We ran r²SCAN on Tl4GeS4 (Cc) and found that its magnetic moment per atom is 0.00 μ_B/atom.

When AlSc2Si (Amm2) is calculated with r²SCAN, the theoretical density is 3.07 g/cc, the E_hull (compound itself excluded from the hull) is 55 meV per atom, the cohesive energy per atom is 4.74 eV/atom and the N(EF) is 0.58 per eV per atom.

When CdMg2S3 (Fdd2) is calculated with r2SCAN+rVV10, the theoretical density is 3.07 g/cc, the E_hull (compound itself excluded from the hull) is 37 meV per atom and the cohesive energy per atom is 3.72 eV/atom.

We ran the study of a defect (r2SCAN, against HSE06's band edges) on an interstitial Se atom (Se_i) in LiNbO3-type SnZnO3 (R3c) and found that its defect formation energy for a midgap Fermi level, minimized over the allowed atomic chemical potentials is 2.09 eV and its interstitial E_f at EF = Eg/2 (elemental chemical potential) is 2.09 eV.